Calculated properties

Within DD-PBE0 on HSE06 geometries, the point defect Zn_{i} in diamond cubic Si (charge +1, spin 1/2, about Td symmetry, nucleus: Si with 4 Si at 2.36 to 2.42 Å and 1 Zn at 2.47 Å, 2.47 Å from the atom with the most spin, mean of 4 alike) (remark: probably depends on the cell's size; the isotropic part lacks core polarization) is found to have an isotropic ²⁹Si hyperfine coupling a of -51.2 MHz and an axial ²⁹Si hyperfine coupling b (A∥ = a + 2b) of 0.65 MHz.